Calculations on the theta-aluminum(III) oxide (100) surface in C2/m (11.5 Å film) with revTPSS yield a valence band maximum below the vacuum level of 6.89 eV.
With r2SCAN meta-GGA, we obtain for the (010) surface of Cd3HgSeTe3 in Cm (4.5 Å film) a valence band maximum below the vacuum level of 5.61 eV.
With mTASK, we obtain for a 2D sheet of Sn2S3Te in C2/m (2 layers) a valence band maximum below the vacuum level of 6.15 eV.
With vdW-DF3-opt2, we obtain for the InAlBP3 (100) surface in Pmn21 (11.1 Å film) a valence band maximum below the vacuum level of 5.46 eV.
With HSE06 hybrid DFT, we obtain for a (10-11) slab of BaZn2Bi2 intermetallic in P-3m1 (10.8 Å film) a valence band maximum below the vacuum level of 3.83 eV.
Calculations on a 2D sheet of germanium carbide (GeC) in P2/m (3 layers) with HSE06+D3(BJ) yield a valence band maximum below the vacuum level of 4.71 eV.
With rev-vdW-DF2, we obtain for a 2D sheet of thallium monobromide (TlBr) in Cmcm (2 layers) a valence band maximum below the vacuum level of 5.41 eV.
Calculations on a (001) slab of calcium cobalt fluoride (CaCoF4) in I41/a (10.9 Å film) with DFT (PBEsol) yield a valence band maximum below the vacuum level of 5.17 eV.